When the (001) facet of RbSrCl3 (Pnma) (3.8 Å slab) is calculated with GGA-PBEsol, the ionization energy is 6.18 eV. When a neutral O vacancy in a sheet of ZrP2O6F2 (33-atom cell) is calculated with r²SCAN+D3(BJ)-ATM (remark: doubtful), the ionization energy is 7.70 eV.